Calculated properties

1. Fr2GaAlSe4 (C2): r2SCAN+rVV10 splitting of the top two valence bands 0.24 eV
2. TlPb₂LaSe₄ (P2/m): r2SCAN+rVV10 splitting of the top two valence bands 1.38 eV